* Bi2Se2ICl [Pmn21]: r2SCAN+SOC (remark: doubtful: it includes the strain energy of another functional's geometry) alloy formation enthalpy from the Pnma parent compounds BiSeI and BiSeCl 12.72 meV per atom
* Co$_{2}$Al$_{3}$ [R$\bar{3}$m]: DFT (LDA) net magnetic moment μ 0.3 μB per atom
* KH3Cu2P2O8F2 [C2/m], neutral F interstitial, 36-atom cell, from the pure elements: hybrid DFT (HSE06) (remark: doubtful: it includes the strain energy of another functional's geometry) formation energy E$_{f}$ 0.7 eV
* ordered PbS$_{0.25}$Se$_{0.5}$Te$_{0.25}$ [P4/mmm], (110) facet, 15.4 Å thick: hybrid DFT (HSE06) calculated minimum direct band gap 0.826 eV
* Cd$_{3}$S$_{2}$Te [Fdd2], (010) facet, 6.4 Å thick: DFT (LDA) IP 5.8 eV
* Ca2TaPt3Si4 [P-4m2], neutral Si vacancy (site 2 of 3), 40-atom cell, from the pure elements: DFT (LDA) (remark: doubtful: it includes the strain energy of another functional's geometry) formation energy E$_{f}$ 2.0 eV
* ordered Cd$_{2}$Ge$_{0.5}$Si$_{0.5}$O$_{4}$ [P2/m], neutral germanium interstitial (Ge$_{\mathrm{i}}$), 28 atoms per supercell: hybrid DFT (HSE06) calculated largest E$_{g}$ near the Fermi energy 1.469 eV, calculated electronic gap between occupied and empty levels 0.508 eV
* ordered W$_{0.25}$Mo$_{0.75}$Se$_{0.5}$Te$_{1.5}$ [Cm], neutral selenium-on-tellurium antisite defect (Se$_{\mathrm{Te}}$) (site 4 of 6), 24 atoms per supercell: LAK calculated largest E$_{g}$ near the Fermi energy 0.628 eV, calculated electronic gap between occupied and empty levels 0.628 eV
* HfO2 [P42/nmc], Re substituting for Hf, 1 in 16: DFT (r2SCAN) net spin magnetic moment per cell 1 Bohr magnetons, largest local spin magnetic moment μ$_{spin}$ 0.582 Bohr magnetons
* beta-SrHfS$_{3}$, (100) facet, 3.5 Å thick: vdW-DF3-opt1 IP 5.3 eV
* primitive tetragonal YRh$_{4}$B$_{4}$, boron-site nitrogen (N$_{\mathrm{B}}$), 1 in every 16 substituted: hybrid DFT (HSE06) mean density of states in a window of roughly ±0.4 eV centred on E$_{F}$ 0.271 states/eV per atom
* MoAl5 [R-3c], Ni substituting for Al (next to 9 Al and 3 Mo), 1 in 40: r2SCAN+rVV10 mean density of states in a window of roughly ±0.4 eV centred on E$_{F}$ 0.224 states/eV per atom
* Ir$_{5}$Rh$_{3}$ [Cmmm], rhodium-site silver (Ag$_{\mathrm{Rh}}$) (next to 10 Ir and 2 Rh), 1 in every 12 substituted: rev-vdW-DF2 (remark: doubtful: it includes the strain energy of another functional's geometry) substitution energy 1.7 eV
* CrRu$_{5}$Al$_{4}$ [P4/mmm], (110) facet, 8.4 Å thick: DFT (PBEsol) calculated bandgap 0.0 eV
* YSc$_{4}$CuS$_{8}$ [R3m], sulfur-site bromine (Br$_{\mathrm{S}}$) (next to 1 Cu and 3 Sc), 1 in every 16 substituted: DFT (r2SCAN) cell parameter a 7.525 Å, c-axis length 18.97 Å, doped-site bond distance d$_{avg}$, averaged over the 4 nearest neighbours 2.859 Å, change in average atomic volume 1.403 %
* TaW$_{2}$Mo [P4mm], neutral molybdenum vacancy defect (v$_{\mathrm{Mo}}$), 32 atoms per supercell: MS0 mean density of states in a window of roughly ±0.4 eV centred on E$_{F}$ 0.552 states/eV per atom
* Sc$_{4}$Y$_{4}$As$_{4}$BiSb$_{3}$ [R3m]: r2SCAN+SOC (remark: doubtful: it includes the strain energy of another functional's geometry) alloy formation enthalpy from the R3m parent compounds ScYAsSb and ScYAsBi 0.552 meV per atom
* Cs$_{2}$PoAt$_{6}$ [Fm$\bar{3}$m], (111) facet, 20.7 Å thick: r2SCAN+D3(BJ) IP 5.6 eV
* Pt$_{2}$Ni$_{3}$Cu$_{5}$ [P$\bar{6}$m2]: v2-sregTM mean density of states in a window of roughly ±0.4 eV centred on E$_{F}$ 0.972 states/eV per atom
* YTi$_{2}$Ni$_{9}$ [R$\bar{3}$m]: DFT (r2SCAN) E$_{form}$ -0.3 eV/atom
* IrPt$_{4}$Pd$_{3}$ [I4/mmm], (100) facet, 7.8 Å thick: hybrid DFT (HSE06) (remark: doubtful: it includes the strain energy of another functional's geometry) γ$_{surf}$ 2.0 J/m^2
* YRuRhSn [F$\bar{4}$3m]: PET-MAD-S 1.6 (machine-learned potential) polycrystalline longitudinal elastic wave velocity v$_{l}$ 5.000 km s⁻¹, transverse wave speed c$_{T}$ in a polycrystalline solid 2.703 km s⁻¹, Debye temperature from elastic constants 344.1 K
* Ni$_{7}$Cu$_{2}$ [P$\bar{3}$1m]: EAM (force field) lowest zone-center optical phonon frequency (negative if imaginary) 111.8 cm⁻¹
* RhIn$_{2}$, film, in (10$\bar{1}$0) orientation,, ≈13-Å-thick layer: vdW-DF-cx mean density of states in a window of roughly ±0.2 eV centred on E$_{F}$ 0.490 states/eV per atom
* YScAgIn [F$\bar{4}$3m]: r2SCAN+SOC mean density of states in a window of roughly ±0.4 eV centred on E$_{F}$ 0.732 states/eV per atom
* Sr4AuZn3 [Pmm2], neutral Xe interstitial, 32-atom cell, from the pure elements: DFT (PBEsol) formation energy E$_{f}$ 2.8 eV
* Zr$_{3}$Pt$_{3}$ZnAl$_{2}$ [Amm2], (010) facet, 12.2 Å thick: hybrid DFT (HSE06) (remark: doubtful: it includes the strain energy of another functional's geometry) γ$_{surf}$ 2.2 J/m^2
* NaAgGaBO$_{4}$ [I$\bar{4}$]: DFT (r2SCAN) alloy formation enthalpy from the I$\bar{4}$ parent compounds Ag$_{2}$GaBO$_{4}$ and Na$_{2}$GaBO$_{4}$ -1.580 meV per atom
* Nb$_{3}$W$_{2}$Mo$_{4}$ [P$\bar{3}$m1]: r2SCAN+SOC mean density of states in a window of roughly ±0.4 eV centred on E$_{F}$ 0.499 states/eV per atom
* HfMo$_{3}$Se$_{2}$Te$_{6}$ [P3m1]: optB88-vdW mean density of states in a window of roughly ±0.4 eV centred on E$_{F}$ 0.267 states/eV per atom
* CsRbAuP [P21/m], neutral Rb vacancy, 32-atom cell: hybrid DFT (HSE06) calculated largest E$_{g}$ near the Fermi energy 1.225 eV, calculated electronic gap between occupied and empty levels 0.000 eV, largest local spin magnetic moment μ$_{spin}$ 0.137 Bohr magnetons
* C40 TiSi2 [P6222], Cd substituting for Si, 16.7% Cd: PBEsol+DMFT largest long-lived d-shell local moment in the paramagnetic state 0.159 Bohr magnetons, largest instantaneous d-shell moment m$_{inst}$ 1.671 Bohr magnetons